First-principles data

Cu (space group #225), substitutional Si on the Cu site at the 1/2⟨110⟩ 60° dislocation, b = 1/2⟨110⟩, ξ ∥ ⟨110⟩, (111) glide plane, defect repeated periodically every 7.6 Å along the line / DFT (PBEsol) / nearest-neighbor distance of Si in the bulk: 2.51 angstrom / Löwdin atomic charge on Si (bulk): -1.06 e